DFT results

Calculations on Ca2Co3O8 (P-1) with r2SCAN+U (remark: the magnetic order is undecided) yield a magnetization M of 0.08 Bohr magnetons per atom. With HSE, we obtain for LiLu2NbO6 (Pnnm) a magnetization M of 0.00 Bohr magnetons per atom. With GGA-PBE, we obtain for Mg5Pd3Bi (P63/mcm) a magnetization M of 0.00 Bohr magnetons per atom. With r²SCAN, we obtain for Pb2CdWO6 (C2) a magnetization M of 0.00 Bohr magnetons per atom. Calculations on EuIn2 (P63/mmc) with r²SCAN yield a magnetization M of 2.34 Bohr magnetons per atom. With r2SCAN+rVV10, we obtain for cesium tetrafluoroaurate (Immm) a magnetization M of 0.00 Bohr magnetons per atom. With r²SCAN, we obtain for BaCuSe2 (Cmce) a magnetization M of 0.00 Bohr magnetons per atom. With r²SCAN, we obtain for BaSrTiO4 (Cmcm) a magnetization M of 0.00 Bohr magnetons per atom. Calculations on Tm2PtCu3 (R-3m) with r²SCAN (remark: 4f moments left out) yield a magnetization M of 0.00 Bohr magnetons per atom. Calculations on double perovskite Sr2YSbO6 with GGA-PBE yield a magnetization M of 0.00 Bohr magnetons per atom. Calculations on BaCr2P2 (I4/mmm) with r2SCAN+rVV10 yield a magnetization M of 0.00 Bohr magnetons per atom. With optB86b-vdW, we obtain for Pt2Te3 (R-3m) a magnetization M of 0.00 Bohr magnetons per atom. With r²SCAN, we obtain for NaMgGaH6 (P-31c) a magnetization M of 0.00 Bohr magnetons per atom. Calculations on CaVF5 (C2/c) with GGA-PBE yield a magnetization M of 0.00 Bohr magnetons per atom. With GGA-PBE, we obtain for BiRhTe (P213) a magnetization M of 0.00 Bohr magnetons per atom. With r2SCAN+rVV10, we obtain for RbPd2Br5 (C2/c) a magnetization M of 0.00 Bohr magnetons per atom. Calculations on Bi7Sb (R3m) with r2SCAN+D4 yield a magnetization M of 0.00 Bohr magnetons per atom. With r²SCAN, we obtain for CsIn4S5 (C2/m) a magnetization M of 0.00 Bohr magnetons per atom. With r²SCAN, we obtain for CsTlCd2Cl6 (P-6m2) a magnetization M of 0.00 Bohr magnetons per atom. With r2SCAN+U, we obtain for NaMnVF6 (P42nm) (remark: the magnetic order is undecided) a magnetization M of 0.00 Bohr magnetons per atom. Calculations on Cs2NaCrF6 (Fm-3m) with r2SCAN+U (remark: the magnetic order is undecided) yield a magnetization M of 0.30 Bohr magnetons per atom. With r²SCAN, we obtain for KCu5S4 (P-4m2) a magnetization M of 0.00 Bohr magnetons per atom. With r²SCAN, we obtain for Ba3Cu2S2F4 (Fmmm) a magnetization M of 0.00 Bohr magnetons per atom. With r²SCAN, we obtain for CsTi3Bi5 (P6/mmm) a magnetization M of 0.00 Bohr magnetons per atom. Calculations on K2SiBr6 (Fm-3m) with r2SCAN+rVV10 yield a magnetization M of 0.00 Bohr magnetons per atom. With HSEsol, we obtain for CsLiHgCl4 (P2) a magnetization M of 0.00 Bohr magnetons per atom. Calculations on Rb3La(O2)3 (P-62m) with HSE yield a magnetization M of 0.00 Bohr magnetons per atom. Calculations on HfV2H (P63/mmc) with GGA-PBE yield a magnetization M of 0.00 Bohr magnetons per atom. With r2SCANh, we obtain for ZnBeSe2 (Pmc21) a magnetization M of 0.00 Bohr magnetons per atom. Calculations on Hf2WN2 (I4/mmm) with r²SCAN yield a magnetization M of 0.00 Bohr magnetons per atom. With r2SCAN+rVV10, we obtain for Ba2BiF (Cmcm) a magnetization M of 0.00 Bohr magnetons per atom. With r²SCAN, we obtain for FrCuF3 (C2) a magnetization M of 0.00 Bohr magnetons per atom.